According to r2SCAN+U shifted to the HSE06 gap, NiP3O9 in P-1 has a refractive index in the long-wavelength limit of 1.90, a high-frequency dielectric constant of 3.63, a long-wavelength birefringence of 0.608, a 589 nm birefringence of 1.438, an E_onset (direct absorption, α = 1/μm) of 1.58 eV and a calculated onset–gap separation (E_onset − E_gap) of 0.01 eV.